Calculated properties

Formula & Case & Method & Remark & Minimum adsorbate–substrate bond length d(F–Al) [Å] & Maximum bond length r_max(F–Al_surf) [Å] & z coordinate relative to the highest non-hydrogen atom of the slab without adsorbate [Å] \\
\hline
clean NiAl(110) surface & F atom (bonded to 2 Al of the surface) of reacted SF6 (split into F3S (on Ni) and 3 × F (on Al)), adsorbate coverage of 1.08 per nm² & r2SCAN+rVV10 & other products may be lower & 1.87 & 1.93 & 1.4 \\